According to r2SCAN meta-GGA, Ca2ScTaO6 (P4/mmm) has a density of 5.161 g/cm³, a mean distance to the nearest neighbour of 2.107 Å, a lattice constant a of 4.000 Å, a lattice constant c of 8.085 Å and a mean distance from the Ca site to its 12 nearest neighbours of 2.854 Å. At the HSE06 hybrid DFT level, Li3CuCl6 (R3) shows a density of 2.573 g/cm³, a mean distance to the nearest neighbour of 2.393 Å, a lattice constant a of 6.239 Å, a lattice constant c of 17.06 Å and a mean distance from the Cl site to its 4 nearest neighbours of 2.514 Å. According to GGA-PBEsol, W2Co8NiGa (P3m1) has a density of 11.84 g/cm³, a mean distance to the nearest neighbour of 2.371 Å, a lattice constant a of 4.603 Å, a lattice constant c of 7.396 Å and a mean distance from the W site to its 16 nearest neighbours of 2.726 Å. At the r2SCAN meta-GGA level, Ag10Au2AlIn3 (Pmmm) shows a density of 10.66 g/cm³, a mean distance to the nearest neighbour of 2.893 Å, a lattice constant a of 5.832 Å, a lattice constant b of 5.851 Å, a lattice constant c of 8.421 Å and a mean distance from the Al site to its 12 nearest neighbours of 2.905 Å. When unstrained K2SnCl6 (cubic, Fm-3m) is measured, the density is 2.71 g/cm³. According to r2SCAN meta-GGA, cubic K2SnCl6 (biaxially strained by +1% in the (001) plane) has a density of 2.697 g/cm³, a mean distance to the nearest neighbour of 2.685 Å, a shortest distance from Sn to its first shell of neighbours of 2.436 Å, a longest distance from Sn to its first shell of neighbours of 2.446 Å and a strain normal to the (001) plane of -1.045 %. At the r2SCAN meta-GGA level, K2CuAuC4 (P4/mmm) shows a density of 3.508 g/cm³, a mean distance to the nearest neighbour of 1.862 Å, a lattice constant a of 4.256 Å, a lattice constant c of 10.11 Å and a mean distance from the K site to its 8 nearest neighbours of 3.074 Å. At the r2SCAN meta-GGA level, Pb3ZnSTe3 (R3m) shows a density of 5.976 g/cm³, a mean distance to the nearest neighbour of 2.839 Å, a lattice constant a of 4.352 Å, a lattice constant c of 55.99 Å and a mean distance from the Pb site to its 4 nearest neighbours of 3.089 Å. At the r2SCAN meta-GGA level, Na4TaNb3N8 (P-4) shows a density of 4.425 g/cm³, a mean distance to the nearest neighbour of 2.074 Å, a lattice constant a of 5.329 Å, a lattice constant c of 8.768 Å and a mean distance from the Na site to its 4 nearest neighbours of 2.478 Å. According to GGA-PBEsol, Rb2UBr6 (Fm-3m) (biaxially strained by +1.5% in the (001) plane) has a density of 4.558 g/cm³, a mean distance to the nearest neighbour of 2.987 Å, a shortest distance from Rb to its first shell of neighbours of 3.834 Å, a longest distance from Rb to its first shell of neighbours of 3.894 Å and a strain normal to the (001) plane of -1.583 %. According to r2SCAN meta-GGA, Pd2Sn3 (P-3m1) has a density of 8.749 g/cm³, a mean distance to the nearest neighbour of 2.785 Å, a lattice constant a of 4.508 Å, a lattice constant c of 6.135 Å and a mean distance from the Sn site to its first shell of neighbours of 3.053 Å. In experiments on Cu2ZnSiTe4 (tetragonal), the density is 5.795 g/cm³ (from X-ray cell). According to r2SCAN meta-GGA, Cu2ZnSiTe4 (Aem2) has a density of 5.704 g/cm³, a mean distance to the nearest neighbour of 2.566 Å, a lattice constant a of 8.470 Å, a lattice constant b of 8.472 Å and a lattice constant c of 11.86 Å. At the HSE06 hybrid DFT level, MgZn3S2Se2 (Pmm2) shows a density of 4.132 g/cm³, a mean distance to the nearest neighbour of 2.415 Å, a lattice constant a of 3.968 Å, a lattice constant b of 3.981 Å, a lattice constant c of 11.26 Å and a mean distance from the Mg site to its 4 nearest neighbours of 2.495 Å. According to GGA-PBEsol, NdHgPO (R-3m) has a density of 8.552 g/cm³, a mean distance to the nearest neighbour of 2.372 Å, a lattice constant a of 4.093 Å, a lattice constant c of 31.46 Å and a mean distance from the Hg site to its 4 nearest neighbours of 2.622 Å. At the GGA-PBEsol level, CoPd4Ni2Ag (P4mm) shows a density of 11.03 g/cm³, a mean distance to the nearest neighbour of 2.593 Å, a lattice constant a of 2.699 Å, a lattice constant c of 14.68 Å and a mean distance from the Ag site to its 12 nearest neighbours of 2.795 Å. According to r2SCAN meta-GGA, MgIn2 (I4/mmm) has a density of 5.891 g/cm³, a mean distance to the nearest neighbour of 3.151 Å, a lattice constant a of 3.290 Å, a lattice constant c of 13.23 Å and a mean distance from the In site to its 14 nearest neighbours of 3.412 Å. At the HSE06 hybrid DFT level, LuBiH2O2S2 (Pm) shows a density of 6.180 g/cm³, a mean distance to the nearest neighbour of 1.750 Å, a lattice constant a of 5.553 Å, a lattice constant b of 3.874 Å, a lattice constant c of 6.590 Å and a β of the conventional cell of 114.0 °. According to GGA-PBEsol, ZrMoWO8 (Cm) (under 3 GPa) has a density of 5.627 g/cm³, a mean distance to the nearest neighbour of 1.799 Å, a shortest distance from Zr to its first shell of neighbours of 2.043 Å, a longest distance from Zr to its first shell of neighbours of 2.105 Å and a change in volume of -19.01 %. At the r2SCAN meta-GGA level, SnMoS4 (I41md) shows a density of 4.397 g/cm³, a mean distance to the nearest neighbour of 2.380 Å, a lattice constant a of 8.281 Å, a lattice constant c of 7.555 Å and a mean distance from the S site to its 3 nearest neighbours of 2.497 Å. According to r2SCAN+D3(BJ), TiRe3S4Se4 (P3m1) has a density of 7.464 g/cm³, a mean distance to the nearest neighbour of 2.433 Å, a lattice constant a of 3.325 Å, a lattice constant c of 24.42 Å and a mean distance from the Re site to its 6 nearest neighbours of 2.450 Å. At the r2SCAN meta-GGA level, K2TaBr6 (Fm-3m) shows a density of 4.261 g/cm³, a mean distance to the nearest neighbour of 2.815 Å, a lattice constant a of 10.48 Å and a mean distance from the K site to its 12 nearest neighbours of 3.706 Å. At the r2SCAN+D3(BJ) level, SrCaP4O8 (Cm) shows a density of 2.905 g/cm³, a mean distance to the nearest neighbour of 1.709 Å, a lattice constant a of 16.68 Å, a lattice constant b of 4.093 Å, a lattice constant c of 6.376 Å and a β of the conventional cell of 94.63 °. Experimentally, TiSb (P63/mmc) has a = 4.07 Å (NiAs type, X-ray diffraction). According to r2SCAN meta-GGA, NiAs-type TiSb (P63/mmc) has a density of 6.393 g/cm³, a mean distance to the nearest neighbour of 2.807 Å, a lattice constant a of 4.062 Å, a lattice constant c of 6.166 Å and a mean distance from the Sb site to its 6 nearest neighbours of 2.807 Å. At the r2SCAN meta-GGA level, ScTiTa2O8 (P2) shows a density of 7.027 g/cm³, a mean distance to the nearest neighbour of 1.955 Å, a lattice constant a of 4.750 Å, a lattice constant b of 5.686 Å, a lattice constant c of 5.098 Å and a β of the conventional cell of 90.17 °. At the r2SCAN meta-GGA level, MgAg2GeSe4 (I-42m) shows a density of 5.049 g/cm³, a mean distance to the nearest neighbour of 2.475 Å, a lattice constant a of 5.820 Å, a lattice constant c of 12.21 Å and a mean distance from the Ag site to its 4 nearest neighbours of 2.634 Å.